{"formula": "AlIr2Sr2Si", "sg": "No. 99", "case": "ε_biax = -4.5% in the (001) plane", "xc": "hybrid DFT (HSE06)", "lowest optical-branch frequency at the BZ center (negative for an imaginary mode) [cm-1]": 93.93}
{"formula": "HCoO2", "sg": "No. 4", "xc": "rVV10", "remark": "doubtful: it relaxed to a cell whose proportions differ from the given one's by over 8%", "highest zone-center phonon frequency of the computed cell [cm-1]": 2961}
{"formula": "HgCd3S2Te2", "sg": "No. 156", "xc": "PET-OMat-S (machine-learned potential)", "mean atomic volume [Å³ per atom]": 31.2}
{"formula": "Al2Ga2Sr2TeS7", "sg": "No. 8", "case": "+1.2% uniaxial deformation along [100]", "xc": "DFT (PBEsol)", "mean atomic volume [Å³ per atom]": 24.1}